First-principles data

[DFT (PBE)] TaVCN (R3m, rhombohedral): D(E) averaged from about 0.2 eV below to about 0.2 eV above EF = 0.440 states/eV per atom, Fermi-surface average of vF = 4.592 10⁵ m/s